First-principles data

diamond (carbon), selenium substitutional (Se_C), chemical potentials referenced to the elemental phases; r²SCAN with HSE06 band edges (remark: not converged with the cell's size; an unsure finite-size correction; not checked against measurements); defect formation energy at mid-gap: 13.22 eV; q minimizing the formation energy E_f(q) at E_F = E_g/2 above the VBM: 2 e
ordered Sc0.125Al0.875N in No. 8, substitutional chlorine on the nitrogen site (Cl_N), ordered-alloy cell, site 2a, Al coordination number 4, mean distance to these Al atoms 1.94 Å, with elemental reference states as the atomic chemical potentials; r²SCAN with HSE06 band edges (remark: not converged with the cell's size; not checked against measurements); defect formation energy at mid-gap: 2.05 eV; q minimizing the formation energy E_f(q) at E_F = E_g/2 above the VBM: 2 e
MgO in Fm-3m, B on Mg's site, with the pure elements as reservoirs; rev-vdW-DF2 with HSE06 band edges (remark: not checked against measurements); defect formation energy at mid-gap: 3.52 eV; q minimizing the formation energy E_f(q) at E_F = E_g/2 above the VBM: 1 e
Si2ON2 in Cmc21, Pb on Si's site, with the pure elements as reservoirs; r²SCAN with HSE06 band edges (remark: not converged with the cell's size; not checked against measurements); defect formation energy at mid-gap: 7.33 eV; q minimizing the formation energy E_f(q) at E_F = E_g/2 above the VBM: 0.00 e
CuAu-ordered Ga0.5Al0.5As, magnesium interstitial defect (Mg_i), ordered alloy, chemical potentials referenced to the elemental phases; rev-vdW-DF2 with HSE06 band edges (remark: a lower state may be missing; not checked against measurements); defect formation energy at mid-gap: 1.35 eV; q minimizing the formation energy E_f(q) at E_F = E_g/2 above the VBM: 2 e
GaAs (gallium monoarsenide), zinc interstitial defect (Zn_i), chemical potentials referenced to the elemental phases; HSE06 hybrid DFT (remark: a lower state may be missing; not checked against measurements); defect formation energy at mid-gap: 2.23 eV; q minimizing the formation energy E_f(q) at E_F = E_g/2 above the VBM: 2 e; defect formation energy ΔH_D,q (q = +2, E_F = E_V): 0.87 eV; defect formation energy ΔH_D,q (q = +1, E_F = E_V): 1.84 eV; defect formation energy ΔH_D,q (q = 0, E_F = E_V): 3.08 eV
ordered Ga0.125Al0.875N in No. 8, substitutional antimony on the aluminum site (Sb_Al), ordered alloy, 4b site with 4 N nearest neighbors at an average distance of 1.89 Å, chemical potentials set to those of the pure elements; rev-vdW-DF2 with HSE06 band edges (remark: an unsure finite-size correction; not checked against measurements); defect formation energy at mid-gap: 6.36 eV; q minimizing the formation energy E_f(q) at E_F = E_g/2 above the VBM: 2 e
zinc-blende GaSb in F-43m, Na on Ga's site, with the pure elements as reservoirs; r²SCAN+rVV10 with HSE06 band edges (remark: an unsure finite-size correction; not checked against measurements); defect formation energy at mid-gap: 1.35 eV; q minimizing the formation energy E_f(q) at E_F = E_g/2 above the VBM: -2 e
bixbyite In2O3 in Ia-3, interstitial N, with the pure elements as reservoirs; HSE06 hybrid DFT (remark: a lower state may be missing; not checked against measurements); defect formation energy at mid-gap: 2.98 eV; q minimizing the formation energy E_f(q) at E_F = E_g/2 above the VBM: 2 e; defect formation energy ΔH_D,q (q = +3, E_F = E_V): -0.62 eV; defect formation energy ΔH_D,q (q = +2, E_F = E_V): 0.38 eV; defect formation energy ΔH_D,q (q = +1, E_F = E_V): 2.45 eV; defect formation energy ΔH_D,q (q = 0, E_F = E_V): 4.66 eV
cubic yttrium sesquioxide in No. 206, substitutional hafnium on the yttrium site (Hf_Y), substitutional on Wyckoff site 24d with 6 oxygen atoms around it at a mean 2.28 Å, each species in equilibrium with its pure element; r²SCAN with HSE06 band edges (remark: a lower state may be missing; not checked against measurements); defect formation energy at mid-gap: -0.56 eV; q minimizing the formation energy E_f(q) at E_F = E_g/2 above the VBM: 1 e
ferroelectric LiTaO3 in R3c, Hf on Ta's site, with the pure elements as reservoirs; HSE06 hybrid DFT (remark: a hybrid suits this metal reservoir poorly; not checked against measurements); defect formation energy at mid-gap: -0.34 eV; q minimizing the formation energy E_f(q) at E_F = E_g/2 above the VBM: -1 e; defect formation energy ΔH_D,q (q = +3, E_F = E_V): -1.95 eV; defect formation energy ΔH_D,q (q = -1, E_F = E_V): 2.41 eV
AlAs (aluminium arsenide), substitutional niobium on the aluminum site (Nb_Al), chemical potentials referenced to the elemental phases; rev-vdW-DF2 with HSE06 band edges (remark: not checked against measurements); defect formation energy at mid-gap: 2.61 eV; q minimizing the formation energy E_f(q) at E_F = E_g/2 above the VBM: 0.00 e
cubic Sc2O3 in Ia-3, interstitial Mg, with the pure elements as reservoirs; HSE06 hybrid DFT (remark: a lower state may be missing; not checked against measurements); defect formation energy at mid-gap: -0.01 eV; q minimizing the formation energy E_f(q) at E_F = E_g/2 above the VBM: 2 e; defect formation energy ΔH_D,q (q = +2, E_F = E_V): -5.74 eV; defect formation energy ΔH_D,q (q = +1, E_F = E_V): -0.89 eV; defect formation energy ΔH_D,q (q = 0, E_F = E_V): 4.25 eV
Ge (germanium), carbon substitutional (C_Ge), chemical potentials referenced to the elemental phases; HSE06 hybrid DFT (remark: an unsure finite-size correction; not checked against measurements); defect formation energy at mid-gap: 2.65 eV; q minimizing the formation energy E_f(q) at E_F = E_g/2 above the VBM: 0.00 e; defect formation energy ΔH_D,q (q = 0, E_F = E_V): 2.65 eV
As2Se3 (diarsenic triselenide) in No. 12, chlorine interstitial defect (Cl_i), chemical potentials referenced to the elemental phases; r²SCAN+rVV10 with HSE06 band edges (remark: a lower state may be missing; not converged with the cell's size; not checked against measurements); defect formation energy at mid-gap: 0.90 eV; q minimizing the formation energy E_f(q) at E_F = E_g/2 above the VBM: 1 e
YAG (Y3Al5O12) in Ia-3d, As on O's site, with the pure elements as reservoirs; r²SCAN with HSE06 band edges (remark: not checked against measurements); defect formation energy at mid-gap: 9.60 eV; q minimizing the formation energy E_f(q) at E_F = E_g/2 above the VBM: 1 e
Dy2O3 in Ia-3, Hf on Dy's site, on the 8a site with 6 O neighbours at a mean 2.28 Å, with the pure elements as reservoirs; HSE06 hybrid DFT (remark: a lower state may be missing; a hybrid suits this metal reservoir poorly; the guest's 4f shell is frozen; not checked against measurements); defect formation energy at mid-gap: -1.03 eV; q minimizing the formation energy E_f(q) at E_F = E_g/2 above the VBM: 1 e; defect formation energy ΔH_D,q (q = +1, E_F = E_V): -3.77 eV
monoclinic zirconium(IV) oxide in No. 14, zinc interstitial defect (Zn_i), chemical potentials referenced to the elemental phases; HSE06 hybrid DFT (remark: a lower state may be missing; not checked against measurements); defect formation energy at mid-gap: 1.36 eV; q minimizing the formation energy E_f(q) at E_F = E_g/2 above the VBM: 2 e; defect formation energy ΔH_D,q (q = +2, E_F = E_V): -3.91 eV; defect formation energy ΔH_D,q (q = 0, E_F = E_V): 4.56 eV
4H-carborundum, substitutional molybdenum on the silicon site (Mo_Si), Wyckoff site 2a, coordination number 4 with C ligands, mean distance 1.88 Å, each chemical potential equal to the energy per atom of the pure element; rev-vdW-DF2 with HSE06 band edges (remark: not checked against measurements); defect formation energy at mid-gap: 4.16 eV; q minimizing the formation energy E_f(q) at E_F = E_g/2 above the VBM: 0.00 e
2H-molybdenum(IV) selenide, substitutional aluminum on the molybdenum site (Al_Mo), chemical potentials referenced to the elemental phases; HSE06 hybrid DFT (remark: a hybrid suits this metal reservoir poorly; not checked against measurements); defect formation energy at mid-gap: 2.52 eV; q minimizing the formation energy E_f(q) at E_F = E_g/2 above the VBM: -1 e; defect formation energy ΔH_D,q (q = 0, E_F = E_V): 2.71 eV; defect formation energy ΔH_D,q (q = -1, E_F = E_V): 3.23 eV; defect formation energy ΔH_D,q (q = -2, E_F = E_V): 4.18 eV
InSb (indium monoantimonide), substitutional carbon on the antimony site (C_Sb), chemical potentials referenced to the elemental phases; r²SCAN+rVV10 with HSE06 band edges (remark: an unsure finite-size correction; not checked against measurements); defect formation energy at mid-gap: 3.38 eV; q minimizing the formation energy E_f(q) at E_F = E_g/2 above the VBM: -1 e
HfO2 (hafnium(IV) oxide) in No. 137, substitutional chromium on the hafnium site (Cr_Hf), chemical potentials referenced to the elemental phases; rev-vdW-DF2 with HSE06 band edges (remark: not checked against measurements); defect formation energy at mid-gap: 5.60 eV; q minimizing the formation energy E_f(q) at E_F = E_g/2 above the VBM: -1 e
Si (elemental silicon), calcium substitutional (Ca_Si), chemical potentials referenced to the elemental phases; rev-vdW-DF2 with HSE06 band edges (remark: not converged with the cell's size; not checked against measurements); defect formation energy at mid-gap: 2.67 eV; q minimizing the formation energy E_f(q) at E_F = E_g/2 above the VBM: 0.00 e
BN in F-43m, interstitial H, with the pure elements as reservoirs; HSE06 hybrid DFT (remark: not checked against measurements); defect formation energy at mid-gap: 4.22 eV; q minimizing the formation energy E_f(q) at E_F = E_g/2 above the VBM: 1 e; defect formation energy ΔH_D,q (q = +1, E_F = E_V): 1.33 eV; defect formation energy ΔH_D,q (q = 0, E_F = E_V): 5.24 eV; defect formation energy ΔH_D,q (q = -1, E_F = E_V): 9.18 eV